[DFT (r2SCAN)] NiSi [Pnma, #62], freestanding 3 nm thick membrane with (010) surface orientation, made, decomposed using atomic-sphere projections, conduction along [100] at 300 K, film of 18 atomic planes: G_layer/G_total (ballistic, layer 1 from the top, Ni/Si) = 7.7 %, G_layer/G_total (ballistic, layer 2 from the top, Ni/Si) = 5.5 %, G_layer/G_total (ballistic, layer 3 from the top, Ni/Si) = 5.1 %, G_layer/G_total (ballistic, layer 4 from the top, Ni/Si) = 5.1 %, G_layer/G_total (ballistic, layer 5 from the top, Ni/Si) = 5.2 %, G_layer/G_total (ballistic, layer 6 from the top, Ni/Si) = 5.3 %
[DFT (r2SCAN)] β-Ga2O3 [C2/m, #12], O self-interstitial, defect charge 0, O site with CN = 3, host d(O–Ga) = 1.84–1.94 Å (remark: such values missed their lab check, which had only other elements): Ga 2p E_B(defective) − E_B(pristine) in the initial-state picture for an atom 1.9 Å from the defect centre = -0.02 eV, Ga 2p E_B(defective) − E_B(pristine) in the initial-state picture for an atom 2.4 Å from the defect centre = 0.24 eV, Ga 2p E_B(defective) − E_B(pristine) in the initial-state picture for an atom 2.5 Å from the defect centre = -0.06 eV, Ga 2p E_B(defective) − E_B(pristine) in the initial-state picture for an atom 2.8 Å from the defect centre = 0.07 eV, Ga 2p E_B(defective) − E_B(pristine) in the initial-state picture for an atom 3.1 Å from the defect centre = 0.04 eV
[transition-state theory on ωB97M-V//r2SCAN+rVV10] a-SiO2 with an OH site density of 4.1 sites/nm², reaction O-H* + Ru(chd)(CO)3 → O-Ru(CO)3(chd·H)* (Ru(chd)(CO)3 = tricarbonyl(1,3-cyclohexadiene)ruthenium) at a full inhibitor layer of butylphosphonic acid (bound by BuPO3H2 + OH* → PC4H10O3* + H2O; 3.4 per nm²), in-plane cell area 1.45 nm², pressure of the gas 10 Pa (remark: not checked against measurements; from a constrained structure, not a true saddle; one patch of a glass that a learned potential made; the slab has a lower form; with estimated vibrations): common logarithm of the forward reaction rate coefficient (per second, from the adsorbed state) at 250 °C = -36.9
[RPBE//rev-vdW-DF2] reaction Ir(acac)3* → Ir(CH3C(O)CC(CH3)O)(acac)2* + H* on Ir(111) precovered with 1.2 acac per nm², 1.61 nm² cell, acac: acetylacetonate: transition-state destabilisation relative to the clean surface, both energies referenced to the gas (positive = less stable) = 1.16 eV
[LAK on r2SCAN geometries] a-InGaZnO4 at a low density of 4.75 g/cm³, O atom (bonded to 1 In, 1 Ga and 1 Zn; 3.60 Å from the defect) at an O vacancy holding two H (charge 0; as two H on metals; the missing O was bonded to 2 In and 1 Ga; nearest metals Ga at 1.7 Å, In at 2.0 Å, In at 2.4 Å, Ga at 3.3 Å and Zn at 3.8 Å) (remark: such values missed their lab check; a learned potential made the glass): ¹⁷O C_Q = 3.66 MHz
[HISS] N_O defect in a-In-Ga-O (In/Ga = 1/2), mean across sites (remark: a learned potential made the glass; not checked against measurements, and a related check on crystals missed): (+/-) CTL below the CBM = 1.47 eV, (+/-) CTL above the VBM = 2.43 eV
[RPBE on rescaled rev-vdW-DF2 geometries] single F-for-Si substitution 3.8 Å under the mixed Co–Si termination of CoSi2(110) (remark: the same calculation in rev-vdW-DF2 missed its lab check on pure metals): substitution energy of F for Si (F referenced to gas-phase HF minus ½ H2, Si to solid Si) = 3.11 eV
[transition-state theory on RPBE//r2SCAN+rVV10] clean InN(10-10) surface, reaction Mg (adatom) + In (top layer) → Mg (top layer) + In (adatom) (an adatom's exchange into the top layer), surface supercell of 1.61 nm² (remark: not checked against measurements): common logarithm of the reaction rate constant over the barrier (s⁻¹) at T = 400 °C = 7.2, common logarithm of the reaction rate constant over the barrier (s⁻¹) at T = 550 °C = 8.2, common logarithm of the reaction rate constant over the barrier (s⁻¹) at T = 700 °C = 9.0
[transition-state theory on r2SCAN+rVV10] bare Cu(111), reaction AlEt3 → C6H14Al* + H* (by C-H scission; AlEt3 = triethylaluminium), 0.88 nm² cell, gas at 10 Pa (remark: this method missed its lab check on sticking probabilities; assumes that the H is carried off; crowded by its periodic images): common logarithm of the net per-site reaction rate in s⁻¹ at 150 °C, competition from other reactions ignored = 3.3, common logarithm of the net per-site reaction rate in s⁻¹ at 250 °C, competition from other reactions ignored = 4.2, common logarithm of the net per-site reaction rate in s⁻¹ at 350 °C, competition from other reactions ignored = 3.7, common logarithm of the net per-site reaction rate in s⁻¹ at 450 °C, competition from other reactions ignored = 3.2
[transition-state theory on r2SCAN-D4//PBE0-D3(BJ)] gas-phase reaction MoCpMe(CO)3 + H2 → MoHMe(CO)3 + CpH (remark: not checked against measurements; the saddle lies below the separated products; oxidative addition wasn't searched): log10 of the effective first-order rate constant in s⁻¹ for 100 Pa of coreactant at 200 °C = -20.5, log10 of the effective first-order rate constant in s⁻¹ for 100 Pa of coreactant at 300 °C = -16.1, log10 of the effective first-order rate constant in s⁻¹ for 100 Pa of coreactant at 400 °C = -13.0
[DFT (r2SCAN)] an extra Fe atom in amorphous SiO2, charge +1, mean over cells' lowest sites (remark: this method missed its lab check; a learned potential made the glass): d_min(Fe–X), X = any neighbouring atom = 2.06 Å
[LAK ΔSCF on r2SCAN geometries] amorphous In-Ga-Zn-O (In:Ga:Zn = 2:1:1), In atom (neighbours O at 1.97, 2.04, 2.07 and 2.23 Å; nearest metal In at 3.16 Å; 2.47 Å from the defect) at an O vacancy (charge +2; the missing O was bonded to 2 In and 1 Zn; nearest metals In at 2.5 Å, In at 2.5 Å, Zn at 2.6 Å, Ga at 2.7 Å and Ga at 3.4 Å) (remark: not checked against measurements; a learned potential made the glass; without the cell's charged background, about 0.2 eV higher per unit of positive charge): indium 3d core-level binding energy minus its mean value in the film without defects = 0.47 eV
[RPBE//rev-vdW-DF2] Ti(NH3)Br3 adsorbed on the N/Ti termination of TiN(100) (remark: the same calculation in rev-vdW-DF2 missed its lab check): formation energy ΔE_f with respect to solid titanium and gaseous HBr, NH3 and H2 = -5.22 eV
[ωB97X-D3(BJ)] gaseous OsCp2⁺, doublet, cation of: bis(cyclopentadienyl)osmium: ZPVE = 4.672 eV
[DFT (LDA)] 5-layer stack of WSe2 in AbA BcB CbC BaB AcA stacking, atomic planes listed from the bottom, A/B/C for anions and a/b/c for cations (remark: not checked against measurements): mean on-site electrostatic potential of layer 2 with respect to that of layer 1 (layers labeled from the bottom) = -50.8 mV, mean on-site electrostatic potential of layer 3 with respect to that of layer 2 (layers labeled from the bottom) = -2.5 mV, mean on-site electrostatic potential of layer 4 with respect to that of layer 3 (layers labeled from the bottom) = -64.4 mV, mean on-site electrostatic potential of layer 5 with respect to that of layer 4 (layers labeled from the bottom) = -77.8 mV
[scalar-relativistic r2SCAN] an isolated pair of neutral N and Ar atoms, lowest electronic state found, spin-unrestricted: number of unpaired electrons (n_α − n_β) at r = 0.35 Å = 1, number of unpaired electrons (n_α − n_β) at r = 0.4 Å = 1, number of unpaired electrons (n_α − n_β) at r = 0.45 Å = 1, number of unpaired electrons (n_α − n_β) at r = 0.5 Å = 1, number of unpaired electrons (n_α − n_β) at r = 0.6 Å = 1, number of unpaired electrons (n_α − n_β) at r = 0.7 Å = 1
[HSE06-D3(BJ) on r2SCAN+rVV10 geometries] one Ar atom on free-standing monolayer h-BN with a triangular nine-atom hole (six B and three N) whose 9 rim atoms each carry one H, at the top of the permeation barrier: computed E_LUMO − E_HOMO at Γ (96 sheet atoms per periodic cell) = 5.43 eV
[r2SCAN with semicore states] In2O3 in the amorphous phase, O atom (bonded to 4 In at 2.09 to 2.24 Å), pristine, quenched model 1 (remark: such values missed their lab check; a learned potential made the glass): ¹⁷O C_Q = 2.94 MHz
[r2SCAN ΔSCF on r2SCAN+rVV10 geometries] clean Mo(110), Sn atom (bonded to 4 Mo of the surface) of reacted SnCl4 (split into Sn (on Mo) and 4 × Cl (on Mo)), adsorbate coverage of 0.89 per nm² (remark: not checked against measurements; other products may be lower): ΔBE(Sn 3d5/2) vs. Sn bonded to 4 Cl in gas-phase SnCl4, after adding the work function Φ of the adsorbate-free surface = -6.26 eV, initial-state (IS) shift of the Sn 3d5/2 core-electron binding energy from that of Sn attached to 4 Cl in gaseous SnCl4, corrected by adding the adsorbate-free surface's work function = -2.81 eV, core-hole screening part of ΔE_B(Sn 3d5/2) relative to Sn coordinated by 4 Cl in SnCl4(g), with the adsorbate-free work function Φ added = -3.45 eV
[HSE06 + Boltzmann transport with a constant mean free path] LaRhSi3 [I4mm, #107], r²SCAN geometry (remark: not checked against measurements): orbital magnetoresistance with the field perpendicular to the current (three-axis average, field × mean free path = 100 T nm) = 0.78 %, orbital magnetoresistance with the field perpendicular to the current (three-axis average, field × mean free path = 1000 T nm) = 31 %, longitudinal orbital MR (three-axis average, field × mean free path = 100 T nm) = 0.34 %, longitudinal orbital MR (three-axis average, field × mean free path = 1000 T nm) = 11 %
[r2SCAN + SOC + Boltzmann transport with a constant relaxation time] YPdIn [P-62m, #189], r²SCAN geometry (remark: the same calculation in r2SCAN missed its lab check on Hall coefficients for a constant mean free path; may not be converged; so anisotropic that a polycrystal's value can lie far from the mean): ordinary R_H (B ∥ a, B → 0, 295 K) = 1.97 ×10⁻¹⁰ m³/C, low-field ordinary R_H (295 K, H ∥ c) = 14.9 ×10⁻¹⁰ m³/C, low-field ordinary Hall constant at 295 K, averaged over field directions (positive if hole-like) = 6.29 ×10⁻¹⁰ m³/C
[RPBE + transition-state theory with r2SCAN vibrations] the Lu adatom on Lu-terminated CrB-type LuSi(010), ideal cut, lowest-energy termination (remark: the same calculation in r2SCAN missed its lab check on pure metals' adatoms; uses lower magnetic states in which it wasn't relaxed; this ideal face wouldn't be stable in equilibrium): log10 D of the defect itself, not weighted by its concentration, in cm²/s at 300 °C along [001] = -6.6, log10 of the surface mass-transport diffusivity δD (cm³/s) at 100 °C along [001], stoichiometric crystal = -45.3, log10 of the surface mass-transport diffusivity δD (cm³/s) at 300 °C along [001], stoichiometric crystal = -32.7, log10 of the surface mass-transport diffusivity δD (cm³/s) at 400 °C along [001], stoichiometric crystal = -29.3
[DFT (r2SCAN)] amorphous In-Ga-Zn oxide (In:Ga:Zn = 3:1:2), O atom (bonded to 4 In; 3.51 Å from the defect) at an O vacancy (charge 0; the missing O was bonded to 1 In, 2 Ga and 1 Zn; nearest metals In at 1.7 Å, Ga at 2.0 Å, Zn at 2.1 Å, Ga at 2.2 Å and In at 3.7 Å) (remark: not checked against measurements; a learned potential made the glass; it may ionize in a larger cell; with the core hole its sign may differ): initial-state chemical shift of the O 1s binding energy from its mean in the defect-free film = -0.19 eV, initial-state O 1s core-level binding energy shift relative to the same atom in the defect-free structure = 0.03 eV
[r2SCAN+rVV10//rev-vdW-DF2] reaction N2H4* → 2 NH2* on Ru(0001) precovered with 1.3 PhEt per nm², 1.59 nm² cell, PhEt: ethylbenzene (remark: not checked against measurements): Δ_rE for separately adsorbed species = -1.81 eV